First-principles data

* 4H-SiC, Fe_i center, net spin moment: 3 μB for charge +1, 2 μB for charge 0, metastable defect configuration for charge +1: HISS + one-dimensional multiphonon theory with HSE06 coupling (remark: from an extrapolated curve; other routes probably dominate; such values missed their lab check badly, and real capture can be far faster) electron trapping cross-section at 300 K, direct multiphonon mechanism, trap charge +1 before capture 2.5e-19 cm²